Simulation summary

gaseous InMeEt (name: ethyl(methyl)indium) was studied in ωB97X-D3(BJ), where its zero-point energy equals 2.697 eV.
Within r2SCAN, an In atom (neighbours O at 2.03, 2.10, 2.14, 2.19 and 2.24 Å; nearest metal Zn at 2.90 Å) in In-Zn-O in the amorphous phase (In:Zn at. ratio 1:3) (defect-free, melt-quenched sample 3) (remark: not checked against measurements; a learned potential made the glass) is found to have an initial-state indium 1s core-electron binding energy minus its mean value in the film without defects of -0.01 eV.
Co substituting for Si at the coincidence interface of B20 CoSi(001) with Ru(0001) (substituting for Si 1.5 Å from the interface plane, one antisite atom per 0.96 nm², matched at 5:15 surface cells, rotated by 11.6°, Ru strained by 2.5% and -1.4%) was studied in r2SCAN (remark: not checked against measurements; an idealized interface, with no sites tried inside the Ru; the host has moments that may be an artifact; the interface was relaxed in a higher electronic state), where its solute binding energy relative to a substitutional site in bulk CoSi, negative if bound equals -0.60 eV.
A Ga atom (bonded to 4 O; 2.61 Å from the defect) at interstitial H (charge +1; as a hydroxyl; nearest metals Zn at 2.3 Å, In at 2.5 Å, Zn at 2.6 Å, Ga at 2.6 Å and Zn at 2.8 Å) in InGaZnO4 in the amorphous phase was studied in r2SCAN (remark: such values missed their lab check; a learned potential made the glass), where its nuclear quadrupole coupling constant C_Q of ⁷¹Ga equals 18.4 MHz and its asymmetry ηQ of the quadrupole coupling tensor equals 0.76.
Within CCSD(T)//ωB97X-D3(BJ), the ReH2 + H channel of gas-phase ReH3 dissociation (remark: not checked against measurements; a ground state's spin is unsure) is found to have a 0 K bond dissociation energy of 2.56 eV.
missing O atom with S added, near the boundary of amorphous Al2O3 on amorphous InGaZn4O7 (z = 0.1 Å into amorphous Al2O3, with z = 0 at interface 1) was studied in HSE06 (remark: one site in one model; the defect moves or rebonds away from this site; its depth differs with its charge), where its net spin moment, q = +4 equals 0.00 μ_B, its d_min of the S atom (bond to O, q = +4) equals 1.602 Å and its IAO atomic charge of S for the defect in charge state +4 equals 0.73 e.
gaseous ZnEt(OSiH3) (name: ethyl(siloxo)zinc) was studied in binary-encounter-Bethe (BEB) theory on Hartree-Fock orbitals with an ωB97M-V threshold (remark: not checked against measurements), where its total electron-impact ionization cross section at 100 eV equals 13.0 Å², its total electron-impact ionization cross section at 200 eV equals 10.7 Å², its total electron-impact ionization cross section at 500 eV equals 6.63 Å² and its total electron-impact ionization cross section at 1000 eV equals 4.14 Å².
Interstitial Ru in monoclinic HfO2 in P21/c (N↑ − N↓ equivalent to 1 μB at q = -1 and 0 μB at q = -2) was studied in DD-r2SCAN (remark: one charge is never the lowest (negative U); the host also self-traps holes; such values missed their lab check), where its spectral width of the emission at T = 0 K (h⁺ capture, initial q = -2) equals 0.49 eV.